DFT results

| Formula | System | Functional | Remark | Result |
|---|---|---|---|---|
| glassy InGaZnO4 | O atom (bonded to 1 In, 1 Ga and 2 Zn; 3.11 Å from the defect) at interstitial H (charge +1; as a hydroxyl; nearest metals Ga at 2.4 Å, Zn at 2.5 Å, In at 2.7 Å, Ga at 2.8 Å and In at 3.1 Å) | HSE06 on r2SCAN geometries | such values missed their lab check; a learned potential made the glass | oxygen-17 quadrupolar coupling C_Q 3.90 MHz |
| a-SiO2 with 4.1 OH/nm² | reaction O-Si(OEt)3* + H2O → O-Si(OH)(OEt)2* + EtOH (co-reactant's ligand exchange; following O-H* + Si(OEt)4 → O-Si(OEt)3* + EtOH; the grafted Si is bonded to one O of the surface), 1.45 nm² supercell | transition-state theory on ωB97M-V//r2SCAN+rVV10 | r2SCAN+rVV10 missed its lab check on barriers; a higher saddle may lie on the way; a lower path may exist; one patch of a glass that a learned potential made | log10 of the rate in s⁻¹ per unoccupied site for gas-phase reactant at 1 Torr crossing the barrier at 100 °C -8.7; log10 of the rate in s⁻¹ per unoccupied site for gas-phase reactant at 1 Torr crossing the barrier at 200 °C -6.7; log10 of the rate in s⁻¹ per unoccupied site for gas-phase reactant at 1 Torr crossing the barrier at 300 °C -5.3; log10 of the rate in s⁻¹ per unoccupied site for gas-phase reactant at 1 Torr crossing the barrier at 400 °C -4.4; log10 of the rate constant in s⁻¹ from the adsorbed state at 100 °C -4.0; log10 of the rate constant in s⁻¹ from the adsorbed state at 200 °C -0.8 |